tetragonal HfO2:Zr (P42/nmc, Zr at 50% of cations), σ = 0, single SQS configuration, Hf16Zr16O64
functional: r²SCAN+rVV10
effective coordination number of Zr: 6.7
mean bond length of Zr: 2.153 Å
effective coordination number of Hf: 6.6
mean bond length of Hf: 2.142 Å
effective coordination number of O: 3.3
mean bond length of O: 2.147 Å